Computed values

Within r²SCAN, a neutral Zn self-interstitial in Zn4SeTe3 (P3m1) (supercell size: 32 atoms) (remark: doubtful) is found to have a total spin magnetic moment of the cell of 0.111 μ_B and a highest spin magnetic moment among all atomic sites of 0.037 μ_B. A neutral Pt-on-Ni antisite (site 3 of 3) in PtNi3O6 (R3) (40-atom cell) was studied in r2SCAN+rVV10, where its total spin magnetic moment of the cell equals 0.000 μ_B and its highest spin magnetic moment among all atomic sites equals 1.647 μ_B. Within r2SCAN+D3(BJ), Ge at the As position in BaMgAsH (P3m1) (1-in-9 replacement) is found to have a total spin magnetic moment of the cell of 1 μ_B and a highest spin magnetic moment among all atomic sites of 0.348 μ_B. Within GGA-PBEsol, a neutral Ga vacancy defect in Sr3Ga2As4 (C2/c) (supercell size: 36 atoms) is found to have a total spin magnetic moment of the cell of 0.926 μ_B and a highest spin magnetic moment among all atomic sites of 0.185 μ_B.